DFT results

[r²SCAN+rVV10] W(110) (clean surface), reaction Hf(MeCp)2Me(OMe) → C14H19HfO* + H* (by C-H scission; Hf(MeCp)2Me(OMe) = methoxo(methyl)bis(methylcyclopentadienyl)hafnium) at a full inhibitor layer of 3-hexyne (bound by hexyne → C6H9* + ½ H2; 3.4 per nm²), less one molecule per cell,, surface cell area 1.48 nm² (remark: not checked against measurements): reaction energy to the adsorbed products, relative to the separated reactants = -0.98 eV
[HSE06-D3(BJ)//r²SCAN+rVV10 with a ωB97M-V cluster correction] Cl-terminated Si(100)-(2×1), one Cl per dimer atom, etch step (*Si)2SiCl2 + Cl(g) → (*Si)SiCl3 + *Si• (Cl• breaking the Si-Si back bond; once the site has reacted with 1 Cl2), 1.18 nm² supercell (remark: not checked against measurements; includes the strain of a crowded layer; the path was followed in a higher electronic state; without the halogen atom's spin-orbit coupling): energy change from the separated reactants to the product = -2.58 eV
[rev-vdW-DF2] surface reaction CHCHCHCHC_ads → CHCHCHCH_ads + C_ads on Si-terminated MoSi2(112) in the tetragonal phase (remark: not checked against measurements; the surface itself rearranges): reaction energy with each species adsorbed separately = 1.33 eV
[rev-vdW-DF2] the reaction Ti(CH3CH(CH3)OH)(CH3CH(CH3)O)3N* → Ti(CH3CH(CH3)O)3N* + CH3CH(CH3)OH* on N/Ti-terminated TiN(100) (remark: this method puts whole depositions too far uphill): reaction energy with each species adsorbed separately = 0.10 eV
[r²SCAN+rVV10//rev-vdW-DF2] surface reaction CH2CN* + O* ⟶ CHCN* + OH* on the Co(0001) slab (remark: not checked against measurements): reaction energy with each species adsorbed separately = 0.14 eV
[optB88-vdW//rev-vdW-DF2] cyclo[CH(O)CHCHCHCHCH]* → cyclo[CCHCH(O)CHCHCH]* + H* on Ru(10-15) (remark: not checked against measurements): reaction energy with each species adsorbed separately = 0.08 eV
[r²SCAN+rVV10//rev-vdW-DF2] surface step MoBr* + H* → Mo* + HBr* on the Mo(321) surface (remark: this method puts whole depositions too far uphill): reaction energy with each species adsorbed separately = 3.01 eV
[optB88-vdW//rev-vdW-DF2] SiH2CH3* fragmentation step giving CH3* + SiH2* on an Cu(111) slab (remark: not checked against measurements): reaction energy with each species adsorbed separately = 0.99 eV
[optB88-vdW//rev-vdW-DF2] elementary step CH3C(C)CH3* + * → CH3C(C)CH2* + H* on TaSi2(10-12) with Si termination (remark: not checked against measurements; the surface itself rearranges): reaction energy with each species adsorbed separately = -0.16 eV
[r²SCAN+rVV10] a-Ta2O5 slab with 4.7 surface OH per nm², reaction O-H* + HfCp(OMe)3 → O-Hf(C5H5)(OMe)2* + MeOH (HfCp(OMe)3 = (cyclopentadienyl)trimethoxohafnium), surface cell area 1.27 nm² (remark: not checked against measurements; one patch of a glass that a learned potential made; the slab has a lower form): reaction energy to the adsorbed products, relative to the separated reactants = -2.13 eV, overall reaction energy, separated reactants to separated products = -0.97 eV, desorption energy of the gaseous by-product = 1.15 eV
[rev-vdW-DF2] CO2* → CO* + O* on Ir(111) (remark: not checked against measurements): reaction energy with each species adsorbed separately = -0.80 eV
[r²SCAN+rVV10//rev-vdW-DF2] reaction RhO(hfac)* → Rh(hfac)* + O* on Rh(211), hfac: hexafluoroacetylacetonate (remark: this method puts whole depositions too far uphill; the slab's lower magnetic state isn't used): reaction energy with each species adsorbed separately = 0.10 eV